Computed values

Crystal; Symmetry; Case; Theory; Remark; Result
CuAu-I ordered InGaAs2; P-4m2; interstitial H next to interstitial H, In and Ga in alternate (001) planes (the real alloy is mostly random), charge 0, Cs symmetry, local vibrational mode: the highest of 4, mainly a stretch of H-H; DFT-r2SCAN; -; "anharmonic fundamental frequency in the independent-mode approximation 3903 cm-1; first-overtone band position including anharmonicity 7501 cm-1; anharmonically corrected fundamental band position after exchange of both H for D 2822 cm-1; ν(H)/ν(D) (anharmonic) 1.383; anharmonic frequency shift relative to the harmonic value -6.9 %"
anatase TiO2; I41/amd; Y–H defect pair (Y_Ti–H_i), charge 0, C1 but nearly Cs symmetry, local vibrational mode: the highest of 2, mainly a stretch of O-H; DFT-r2SCAN; -; "anharmonic fundamental frequency in the independent-mode approximation 3463 cm-1; first-overtone band position including anharmonicity 6749 cm-1; anharmonic fundamental ν_01 after H → D isotopic substitution 2553 cm-1; ν(H)/ν(D) (anharmonic) 1.357; anharmonic frequency shift relative to the harmonic value -4.7 %"
cuprite (Cu2O); -; N–H defect pair (N_O–H_i), charge 0, Cs symmetry, local vibrational mode: the highest of 5, mainly a stretch of N-H; DFT-r2SCAN; "the structure may be metastable in r2SCAN; the neighbours' giving way would lower it by roughly 2%"; "anharmonic fundamental frequency in the independent-mode approximation 2734 cm-1; first-overtone band position including anharmonicity 5193 cm-1; anharmonic fundamental ν_01 after H → D isotopic substitution 2048 cm-1; ν(H)/ν(D) (anharmonic) 1.335; anharmonic frequency shift relative to the harmonic value -8.3 %"